Simulation summary

At the HISS level, S on Si's site near the interface of SiO2 on Si0.75Ge0.25(001) strained to Si (3.9 Å into the Si0.75Ge0.25 from interface 1) (remark: one site in one model; shallow levels aren't counted) shows an equilibrium charge state with E_F = E_VBM of Si0.75Ge0.25 of 2 e and a lowest-energy charge state with the Fermi level at the Si0.75Ge0.25 CBM of 0.00 e.